According to vdW-DF3-opt2, an isolated sheet of TaSe2 (tantalum diselenide) (two layers, parallel, Se over Ta) has an electronic density of states near the Fermi level (within about 0.2 eV) of 0.588 states/eV per atom.

At the HSE06 level, a sheet of SnZnS2 (two layers, parallel, S over S) shows an electronic density of states near the Fermi level (within about 0.2 eV) of 0.195 states/eV per atom.

At the r²SCAN level, a sheet of Mn2SSe2 (two layers, parallel, Se over S) shows an electronic density of states near the Fermi level (within about 0.2 eV) of 0.254 states/eV per atom, a spin polarisation in the vicinity of the Fermi level of 99.98 % and a largest atomic spin magnetic moment of 4.021 μ_B.

At the MVS level, an isolated sheet of Ni2AsSe2 (two layers, parallel, Se over Se) shows an electronic density of states near the Fermi level (within about 0.2 eV) of 0.484 states/eV per atom.